DFT results

formula & space group & system & theory & remark & EA [eV] \\
\hline
thorium chromium sulfide ThCrS3 & Pnma & (001) facet, film thickness 5.8 Å & HISS & not the ground state; doubtful & 3.95 \\